Simulation summary

BaRe2O8·H2O (P-1) / r2SCAN+SOC / valence-band spin splitting 0.00 meV / linear-in-k valence-band spin-splitting parameter 0.00 eV Å / spin splitting Δ_CB 0.00 meV / conduction-band spin-splitting constant α 0.00 eV Å
CdBrF (P21/m) / r2SCAN+SOC / valence-band spin splitting 0.00 meV / linear-in-k valence-band spin-splitting parameter 0.00 eV Å / spin splitting Δ_CB 0.00 meV / conduction-band spin-splitting constant α 0.00 eV Å
LiPbLaSe3 (No. 11) / r2SCAN+SOC / valence-band spin splitting 0.00 meV / linear-in-k valence-band spin-splitting parameter 0.00 eV Å / spin splitting Δ_CB 0.00 meV / conduction-band spin-splitting constant α 0.00 eV Å
AgBi2TaO6 (No. 14) / r2SCAN+SOC / valence-band spin splitting 0.00 meV / linear-in-k valence-band spin-splitting parameter 0.00 eV Å / spin splitting Δ_CB 0.00 meV / conduction-band spin-splitting constant α 0.00 eV Å